sulvanite-type Cu3VTe4 (P-43m)
functional: r2SCAN meta-GGA
bulk modulus B_0: 33 GPa

BaSr2Ca3Mg6 (C2/m)
functional: SevenNet-0 (machine-learned potential)
bulk modulus B_0: 20 GPa